DFT results

With r²SCAN, we obtain for a sheet of Pt2SSe3 a cell parameter a of 3.661 Å, a b of 12.68 Å and a separation of the outermost nuclei along the surface normal of 2.800 Å.
With HISS, we obtain for CeC3O6H3 (R3m) a maximum local spin moment of 0.953 μB.